WC gives AuCuSb (Pmm2) a density of states within about 0.2 eV of the Fermi energy of 0.353 states/eV per atom. LAK gives GeSiO4 (001) (No. 14) (film thickness 9.4 Å) a conduction band minimum below the vacuum level of 4.14 eV. PBEsol predicts that silicon-site arsenic (6-fold site) in Ni3IrGe2Si2 (No. 6) (As doping level: 25%) has an a-axis length of 5.303 Å, a unit-cell parameter b of 3.443 Å, a unit-cell edge length c of 5.829 Å, a mean distance between the dopant and its 6 nearest neighbours of 2.464 Å and a relative change in mean atomic volume of 1.561 %. r²SCAN gives rock salt ScC (001) (No. 225) (film thickness 18.5 Å) a calculated energy band gap of 0.00 eV. In experiments on bulk ScC (Fm-3m), the band gap is 0 eV (a metal, no gap). r²SCAN gives Ta2O5 (010) (No. 65) (film thickness 19.7 Å) a calculated energy band gap of 1.39 eV. Measurements on bulk Ta2O5 (phase not stated) find a band gap of 4.2 eV (300 K). PBE predicts that Co2Pd (10-10) (No. 164) (film thickness 9.1 Å) has a magnetic moment per atom of 1.31 Bohr magnetons per atom. WC predicts that In substituting for Sn in cubic BaSnO3 (Pm-3m) (1 in 8) (remark: doubtful: it includes the strain energy of another functional's geometry) has a substitution energy of 1.77 eV. PBEsol predicts that Al3Ni2Rh (No. 12) has an atomic volume of 12.3 Å³/atom. PBE+D3(BJ) gives a two-dimensional (2D) nanosheet of SbGaSe2Te (No. 160) (number of layers: 2) a cleavage energy Ecl of 0.50 J/m2. r2SCAN+D3(BJ) predicts that neutral antisite tin on the cadmium sublattice in CdB4Sn (No. 47) (24 atoms per supercell, pure elements as reference) (remark: doubtful: it includes the strain energy of another functional's geometry) has a defect formation enthalpy ΔHf of 0.45 eV. PBEsol gives AlInCu2O4 (No. 164) a calculated largest energy gap near the Fermi level of 0.571 eV and a calculated HOMO-LUMO gap of 0.571 eV. PBE+D3 predicts that ZnCdMgO3 (No. 156) has a calculated largest energy gap near the Fermi level of 0.942 eV and a calculated HOMO-LUMO gap of 0.942 eV. LDA predicts that MoTi3N2 (100) (No. 44) (film thickness 6.2 Å) (remark: doubtful: it includes the strain energy of another functional's geometry) has a surface energy of 2.35 J/m2. GW (G0W0@PBE) predicts that zinc-blende AlP (F-43m) has a calculated energy band gap of 2.24 eV. Experimentally, it has a band gap of 2.52 eV (0 K, indirect). PBE predicts that nitrogen-site sulfur (next to 3 Ge and 1 Zn) in ZnGeN2 (No. 160) (1 of 14 replaced) has a substitution energy of 0.71 eV. r²SCAN predicts that Ti3CN2 (10-10) (No. 164) (film thickness 5.2 Å) has a work function Φ of 3.88 eV.